Crystal; Case; Theory; Deformation energy of the surface [eV]; Molecular deformation energy on adsorption [eV]; Adsorbate-surface interaction energy relative to the deformed fragments [eV]; Nonlocal dispersion component of E_ads [eV]
EtNH2 adsorbed on α-cristobalite SiO2(101) with 4.9 single silanols per nm²; coverage 0.61 per nm², intact; r2SCAN+rVV10; 0.42; 0.01; -1.35; -0.19